DFT results

Formula & System & Method & Remark & Result \\
\hline
bare (111) face of copper & tetrakis(ethylmethylamido)hafnium adsorbed, 1.48 nm² cell & r2SCAN+rVV10 & - & molecular adsorption energy (negative if bound) -1.93 eV \\
InGaZnO₄:Hf (R3m, 11.1% substitution on the In site, [Hf] = 1.4×10²¹ cm⁻³) & crystal with Ga and Zn in separate layers, periodic array of neutral dopants, at the undoped r2SCAN lattice, site symmetry m, no spin-orbit coupling & LAK on r2SCAN geometries & the same calculation in HSE06 missed its lab check; another form is close in energy, and other methods may prefer it & rise of the absorption edge (undoped host with as many electrons in rigid bands) 1.323 eV; optical effective mass (undoped host with as many electrons in rigid bands) 0.466 m_e; unscreened plasma energy (undoped host with as many electrons in rigid bands) 2.01 eV \\